Task: estimate the HSE06 + transition-state theory with a kT/h prefactor result for a regular Al-O bond near the interface of Al2O3 on Ge(001) (0.9 Å into the amorphous Al2O3 from interface 1, the upper (001) face of Ge against Al2O3, total charge 0, reaction: Al-O + H2 → Al-H + H-O) (remark: one path at one site in one model; not checked against measurements).
Answer: log10 of the ZPE-corrected forward rate constant in s⁻¹ at 125 °C -15.8 and log10 of the ZPE-corrected forward rate constant in s⁻¹ at 400 °C -3.8

Q: What does r2SCAN-D4//ωB97X-D3(BJ) give for the gas-phase dissociation HOCO → C(OH) + O (parent molecule: hydroxyformyl radical) (remark: not checked against measurements)?
A: The bond dissociation energy at 0 K is 6.78 eV.

Task: estimate the B3LYP-D4/C-PCM with 12 explicit outer waters result for C₆H₆NO₂(1+) (solvent: water) (singlet, protonated at carboxyl O and ring N; ligand, in any protonation state: picolinate).
Answer: ⟨nHB⟩ donated to outer-shell waters 2 and mean number of H-bonds accepted by the solute from the outer waters 1.7

Task: estimate the GGA-PBEsol result for an O vacancy in a stack of amorphous HfO2 and amorphous SiO2 between TiN(001) electrodes with 1.7 more O per nm² (z = 2.1 Å from the electrode's outer plane, interface 1 (with amorphous HfO₂), 2 Hf + 1 Ti coordination, 8.6×10¹³ cm⁻²) (remark: one site in one model; the defect moves or rebonds away from this site; not checked against measurements).
Answer: defect formation energy at the electrode Fermi level, referenced to O₂ molecules 5.94 eV, energy to transfer this site's O into an inner interstitial site of the electrode (negative if energetically favourable) 7.49 eV, O scavenging energy, site to pre-existing electrode N vacancy (negative if favorable) 1.70 eV and energy cost of taking O from this site to the nearer interface (negative = energy gain) 1.85 eV

Task: estimate the GGA-PBEsol result for ZB Al₀.₆₇Sc₀.₃₃N containing 12.5% yttrium (cation basis) (stress-free, Al₂₆Sc₁₆Y₆N₄₈ SQS supercell, one configuration) (remark: not checked against measurements).
Answer: a 4.635 angstrom

Q: What does r2SCAN on r2SCAN+rVV10 geometries give for a surface Al atom (bonded to 6 Ni and 2 Al, and to N of the adsorbate; 0.2 Å above the adsorbate-free surface's top heavy atom; one of 2 alike) beside intact adsorbed SiH(NMe2)3 on bare NiAl(110) (coverage 1.08 per nm²) (remark: at best metastable, as a reacted form is lower)?
A: The net Bader charge of the aluminum atom in the ground state is 1.64 e and the q_Bader(Al) with the core hole (hole charge included) is 0.17 e.

Q: What does optB88-vdW on rev-vdW-DF2 geometries give for an ordered monolayer of the thiol C8H18S (R-SH → RS* + H*, R = octyl, H* on a surface anion) on bare wurtzite ZnO(10-10) (molecules packed at 3.98 per nm², 2 to a cell) (remark: not checked against measurements)?
A: The ΔE_rxn per molecule (vs uncoated surface + gas, negative if favourable) is -2.74 eV.

Q: What does r2SCAN+rVV10 on rescaled rev-vdW-DF2 geometries give for Ga in place of one Pd atom 1.9 Å below the Pd(100) surface (remark: the same calculation in rev-vdW-DF2 missed its lab check on pure metals)?
A: The ΔE for host + GaH₃(g) → host with Ga in place of one Pd + 3/2 H₂(g) + Pd(s) is -3.84 eV and the segregation energy ΔE_seg referenced to a like site 3.9 Å beneath the surface (negative values favour this site) is -0.07 eV.

Task: estimate the detailed balance with unit sticking on optB88-vdW//rev-vdW-DF2 result for the SiCl₄–NiSi(010) adsorption system (nickel/silicon surface termination, Miller indices in the b < a < c setting) (remark: the same calculation in rev-vdW-DF2 missed its lab check on binding energies).
Answer: log10 of the thermal desorption rate constant k_des in s⁻¹ at 200 °C 10.9, log10 of the thermal desorption rate constant k_des in s⁻¹ at 300 °C 11.6 and log10 of the thermal desorption rate constant k_des in s⁻¹ at 400 °C 12.1

Task: estimate the r2SCAN+rVV10 result for the etch step (*N)2ZrF2 + HF(g) + H2O(g) → (*N)ZrF3 + *NH + H2O(g) (HF breaking the Zr-N back bond, with H2O as the proton's relay; once the site has reacted with 1 HF; Zr in place of the reacting Si atom; the site also has a dative bond to *NH; the site also has a dative bond to *NH2) on (0001) face of beta-Si₃N₄ carrying 6.0 NH₂ and 6.0 NH groups per square nanometer (periodic slab with a lateral area of 1.50 nm²).
Answer: E_HOMO − E_vac of the slab before reaction -4.74 eV and LUMO level of the slab before the etch step (E_vac = 0) -0.93 eV

Q: What does ωB97M-V/C-PCM//B3LYP-D4 give for the reaction of water with Ge(GeH₃)₂F-H (a cluster model for germanium) that breaks the Ge-H bond in aqueous solution (3 additional explicit water molecules, pure water, associative mechanism) (remark: this method missed its lab check; no saddle was found, so a constrained structure stands in for it)?
A: The free energy of the Ge–O bond-forming transition state TS1 relative to the isolated reactants at 25 °C is 33.6 kJ mol⁻¹.

Task: estimate the DD-r2SCAN result for an arsenic dopant on a silicon site in α-quartz silica (P3₂21, No. 154) (spin magnetic moments of 1 and 0 μB in charge states 0 and -1, respectively) (remark: one charge is never the lowest (negative U); such values missed their lab check).
Answer: Eem for electron capture at q = 0 (vertical, if radiative) 2.37 eV, vertical defect-to-conduction-band transition energy, initial charge -1 6.10 eV, vertical luminescence energy for valence-band hole capture, initial defect charge -1 4.48 eV and vertical photoionization energy for hole emission from charge state 0 8.21 eV